Calculated properties

HSE06 run on lead cadmium iodide Pb3CdI8 (R-3m) finished: calculated band gap = 2.77 eV
HSE06 run on CaBiO2Cl (P21/m) finished: calculated band gap = 4.72 eV
vdW-DF3-opt2 run on alpha-GeTe (R3m) finished: calculated band gap = 0.53 eV; vs experimental value: optical gap 0.5 eV
HSE06 run on barium lutetium bismuth oxide Ba2LuBiO6 (Fm-3m) finished: calculated band gap = 3.64 eV
HSE06 run on radium tin oxide Ra2SnO4 (I4/mmm) finished: calculated band gap = 3.89 eV
HSE06 run on praseodymium hydroxide (P63/m) (remark: 4f levels left out) finished: calculated band gap = 5.41 eV
r2SCAN+rVV10 run on CsThTe4 (Cmcm) finished: calculated band gap = 0.00 eV
r2SCAN run on K4O(O2) (I4/mcm) finished: calculated band gap = 2.27 eV
HSE06 run on ZnIn2GeO6 (R3) finished: calculated band gap = 3.06 eV
r2SCAN+rVV10 run on KHTeO3 (P21) finished: calculated band gap = 3.37 eV
HSE06 run on RbNa3HF3 (Pm-3m) finished: calculated band gap = 6.07 eV
r2SCAN run on sodium beryllium fluoride NaBe2F5 (C2/c) finished: calculated band gap = 8.92 eV
optB86b-vdW run on calcium bismuth iodide CaBiI (P4/nmm) finished: calculated band gap = 0.00 eV
DD-RSH-CAM with spin-orbit coupling run on MgSiTe5 (I-4) finished: calculated band gap = 1.62 eV
an optimally tuned hybrid with spin-orbit coupling run on potassium indium telluride KInTe2 (I4/mcm) finished: calculated band gap = 1.98 eV
r2SCAN+rVV10 run on palladium silver phosphide Pd5AgP (P4/mmm) finished: calculated band gap = 0.00 eV